When Ag4Cl2IBr (I-4) is calculated with PBEsol, the hole effective mass (harmonic mean over directions) is 0.550 mₑ, the G_H is 3.80 GPa, the isotropic Young's modulus in the Voigt–Reuss–Hill (VRH) scheme is 11.02 GPa, the maximum zone-centre phonon frequency ω_max of the modelled cell is 193.6 1/cm, the enthalpy of mixing ΔH_mix from the I-42d end members Ag2ClBr and Ag2ClI is -0.151 meV per atom and the isotropic Poisson ratio (VRH) is 0.450. We ran PBEsol on ordered Mg0.2Cd0.8Se (Cm) and found that its hole effective mass (harmonic mean over directions) is 0.235 mₑ. When SrPb2F6 (Immm) is calculated with rev-vdW-DF2 (remark: doubtful), the hole effective mass (harmonic mean over directions) is 3.236 mₑ. We ran r2SCAN on InMgCsAs2 (C2/m) (remark: doubtful) and found that its hole effective mass (harmonic mean over directions) is 0.952 mₑ.